Computed values

## Li2TlCl3, (010)-oriented film, about 8 Å thick (on the ordered crystal's own axes)
DFT-LDA results
electron affinity (EA): 3.29 eV

## MgAgCl3(10-11) surface in R-3, no. 148, 10.7 Å film
r²SCAN+D3(BJ) results
electron affinity (EA): 3.58 eV

## SnZrO3 in R-3, no. 148, 2D sheet, 3 layers
r2SCAN meta-GGA results
electron affinity (EA): 2.59 eV

## MgAg2SiS4 in I-42m, (100) surface, 13.7 Å film
r2SCAN meta-GGA results
electron affinity (EA): 4.84 eV

## SnGeS3 in P21/c, sheet, 1 layer
DFT-LDA results
electron affinity (EA): 3.71 eV

## BeCdZnTe3(11-20) surface in P3m1, no. 156, 4.3 Å film
HSE12 results
electron affinity (EA): 2.70 eV

## SrVZnF6(11-20) surface in P312, no. 149, 10.8 Å film
r²SCAN+rVV10 results
electron affinity (EA): 2.64 eV

## Hf2Zr2SnS10 in C2/m, sheet, 2 layers
rVV10 results
electron affinity (EA): 5.78 eV

## LiAgSO4(100) surface in I-4, no. 82, 12.7 Å film
MS0 results
electron affinity (EA): 3.63 eV

## TlCdFBr2 in P2_1/m, no. 11, 2D sheet, 1 layer
rev-vdW-DF2 results
electron affinity (EA): 3.59 eV

## Sc2S3(001) surface in Fddd, no. 70, 5.5 Å film
DFT (PBEsol) results
electron affinity (EA): 3.89 eV

## Ga2Ti2O7(010) surface in P2_1/c, no. 14, 9.8 Å film
HSE06 hybrid DFT results
electron affinity (EA): 3.96 eV

## AuCuGa2O4 in P-6m2, (11-20) surface, 4.5 Å film
HISS+SOC results
electron affinity (EA): 3.42 eV

## 16H polytype of CdI2 in P63mc, sheet, 3 layers
HSE12s results
electron affinity (EA): 3.68 eV

## Sr3SeTe2 in Immm, (100) surface, 9.1 Å film
DFT (PBEsol) results
electron affinity (EA): 2.50 eV

## Sr2AsI, (11-20)-oriented film, about 9 Å thick (on the ordered crystal's own axes), with Sb for the outermost As
DFT (PBEsol) results
electron affinity (EA): 2.71 eV

## SrCF in C2/m, (010) surface, 8.1 Å film
vdW-DF3-opt1 results
electron affinity (EA): 1.59 eV

## LaTaO4(110) surface in Cmc2_1, no. 36, 7.6 Å film
HSE06 hybrid DFT results
electron affinity (EA): 1.27 eV

## InSbSe3 in P3m1, sheet, 3 layers
HLE17 results
remark: doubtful
electron affinity (EA): 5.59 eV

## Sc2InAlN4 in P4/mmm, (110) surface, 6.7 Å film
r²SCAN+D3(BJ)-ATM results
electron affinity (EA): 3.26 eV

## Tl2ZnSiTe4(100) surface in I-42m, no. 121, 4.2 Å film
HSE06 hybrid DFT results
electron affinity (EA): 4.38 eV

## LaO2(010) surface in C2/m, no. 12, 8.2 Å film
HSE06 hybrid DFT results
electron affinity (EA): 0.81 eV

## TaTe4I in P-1, sheet, 1 layer
DFT-LDA results
electron affinity (EA): 4.51 eV

## MgCd4O5 in I-4, (100) surface, 11.8 Å film
HSE03 results
electron affinity (EA): 5.46 eV

## gamma-TeO2 in P212121, (100) surface, 6.4 Å film
HSE06 hybrid DFT results
electron affinity (EA): 3.47 eV

## CsBC2F8(010) surface in P2_1/m, no. 11, 11.3 Å film
DFT (PBEsol) results
electron affinity (EA): 1.16 eV

## MgAl2GeO6(010) surface in C2/c, no. 15, 10.2 Å film
DFT (PBEsol) results
electron affinity (EA): 3.86 eV

## Sr2PdO4(010) surface in Pbam, no. 55, 4.9 Å film
DFT (PBEsol) results
electron affinity (EA): 2.94 eV

## YSc4AlN6 in C2/m, (100) surface, 14.2 Å film
mTASK results
electron affinity (EA): 1.43 eV

## InGa2AlSe6(001) surface in C2/c, no. 15, 13.0 Å film
DFT-LDA results
electron affinity (EA): 5.13 eV

## GeSiN2O(010) surface in Cc, no. 9, 5.6 Å film
r2SCAN meta-GGA results
electron affinity (EA): 4.07 eV

## ZnBi2O6(10-10) surface in P-31m, no. 162, 9.5 Å film
r2SCAN meta-GGA results
electron affinity (EA): 6.42 eV